Simulation summary

## amorphous ZrF4, top Zr atom (originally bonded to 6 F) carrying 1 NMe2 (the surface has 1 F fewer), 1.39 nm² cell
r2SCAN+rVV10 results
remark: one site of one small amorphous model
QTAIM charge of the Zr atom: 2.73 e
overall QTAIM (Bader) charge of the ligands: -0.39 e
outward shift of the Zr atom: 0.01 Å
shortest bond distance from the Zr atom to the surface: 2.03 Å
number of surface atoms still bonded to the Zr atom: 5